Fm-3m NbC(100) on P42/nmc Zn3P2(001) by r2SCAN+rVV10 -> shortest nearest-neighbor distance across the interface 2.09 angstrom, interface dipole 0.48 eV
Mn$_3$Ga (001) (I4/mmm)/Er$_2$O$_2$Se (01$\bar{1}$1) (P$\bar{3}$m1) junction by r2SCAN+rVV10 -> shortest nearest-neighbor distance across the interface 2.07 angstrom, interface dipole 0.99 eV
Ir (111) (Fm$\bar{3}$m)/BaS$_3$ (100) (P$\bar{4}$2$_1$m) junction by r2SCAN+rVV10 -> shortest nearest-neighbor distance across the interface 2.25 angstrom, interface dipole 1.01 eV
Nb$_3$Se$_4$ (11$\bar{2}$0) (P6$_3$/m)/ZnV$_2$O$_6$ (10$\bar{1}$) (C2/m) junction by r2SCAN+rVV10 -> shortest nearest-neighbor distance across the interface 2.02 angstrom, interface dipole -0.84 eV
P21212 Pd7Se4(010) on F-43m AlP(100) by r2SCAN+rVV10 -> shortest nearest-neighbor distance across the interface 2.29 angstrom, interface dipole -0.27 eV
LaMg (100) (Pm$\bar{3}$m)/BN (0001) (P6$_3$/mmc) junction by r2SCAN+rVV10 -> shortest nearest-neighbor distance across the interface 2.67 angstrom, interface dipole 0.25 eV
K (110) (Im$\bar{3}$m)/SiC (110) (F$\bar{4}$3m) junction by r2SCAN+rVV10 -> shortest nearest-neighbor distance across the interface 2.77 angstrom, interface dipole -2.16 eV
P-6m2 MoP(10-10) on P4/nmm NaMgAs(001) by r2SCAN+rVV10 -> shortest nearest-neighbor distance across the interface 3.11 angstrom, interface dipole 2.30 eV
TiAlN$_2$ (001) (P4/mmm) [rock salt (100)]/CdP$_2$ (100) (Pna2$_1$) junction by r2SCAN+rVV10 -> shortest nearest-neighbor distance across the interface 2.49 angstrom, interface dipole -1.92 eV
NbRu (111) (P4/mmm)/Ca$_3$Ti$_2$O$_7$ (100) (Cmc2$_1$) junction by r2SCAN+rVV10 -> shortest nearest-neighbor distance across the interface 1.95 angstrom, interface dipole 1.56 eV
Fm-3m Pd(110) on F-43m ScAuSn(110) by r2SCAN+rVV10 -> shortest nearest-neighbor distance across the interface 2.50 angstrom, interface dipole 0.66 eV
MoB$_2$ (01$\bar{1}$2) (R$\bar{3}$m)/InSe (0001) (P$\bar{6}$m2) junction by r2SCAN+rVV10 -> shortest nearest-neighbor distance across the interface 2.58 angstrom, interface dipole -0.25 eV